Formula & Symmetry & Theory & Formation energy [eV atom⁻¹] \\
\hline
TiHfPb2O6 & Pmm2, #25 & DFT-PBEsol & -2.53 \\
Ti2PbCaO6 & Imm2, #44 & DFT-PBEsol & -2.82 \\